## surface reaction SiF3CH3(a) → CH3(a) + SiF3(a) over Si-terminated PtSi(011) (axes b < a < c)
harmonic transition-state theory on optB88-vdW//rev-vdW-DF2 results
remark: the same calculation in rev-vdW-DF2 missed its lab check on barriers
log₁₀ of the forward rate constant kf (s⁻¹) at 200 °C: -6.6
log₁₀ of the forward rate constant kf (s⁻¹) at 300 °C: -3.4
log₁₀ of the forward rate constant kf (s⁻¹) at 400 °C: -1.2
log10 of the reverse reaction rate per site in s⁻¹ at unit coverages and 300 °C: -11.8
log10 γ at 300 °C, γ = reaction probability per gas-surface collision: -15.8